Simulation summary

| crystal | symmetry | case | method | result |
|---|---|---|---|---|
| CdAlSbTe | No. 31 | - | r2SCAN+rVV10 | density 5.11 g/cm3; formation energy with respect to competing phases 6 meV/atom; cohesive energy of the solid 2.96 eV atom⁻¹ |
| Ag8Al7HfTe16 | I-4 | - | HSEsol | calculated energy band gap 0.8 eV |
| La6Fe9Al5 | No. 140 | - | r2SCAN meta-GGA | volume per atom 21 A^3/atom |
| CdSnAsP | No. 24 | - | HSE06 hybrid DFT | calculated E_g^dir 0.69 eV; calculated E_g (with SOC) 0.63 eV |
| NaLiAs2S4 | P1 | (010) surface | r2SCAN meta-GGA | surface formation energy 0.2 J/m² |
| Zn2SnO4 | No. 148 | - | r2SCAN+rVV10 | volume per atom 13 A^3/atom |
| Cu3NbSe2S2 | No. 35 | - | the study of doping limits (r2SCAN, against HSE06's band edges) | depth of the n-type pinning level below the bottom of the conduction band 0.50 eV; VBM-referenced Fermi energy at the hole-doping limit -0.30 eV; larger of the n-type and p-type doping limits 0.50 eV |
| ZnCN2 | No. 122 | (110) facet | r2SCAN meta-GGA | r2SCAN E_ads(H2, molecular) -0.11 eV |
| FeAl15Ge16O48 | P312 | - | r2SCAN meta-GGA | formation energy -2.4 eV atom⁻¹ |
| Bi3ScO6 | No. 148 | substitutional Pb impurity at the Bi site | the study of a defect (r2SCAN, against HSE06's band edges) | defect formation energy E_f (E_F at midgap, most favorable chemical potentials) -0.02 eV |
| HfPtSi | No. 62 | - | DFT (PBEsol) | formation energy -1.2 eV atom⁻¹ |
| tetragonal SiS2 | No. 122 | - | DD-RSH-CAM | calculated energy band gap 5.2 eV |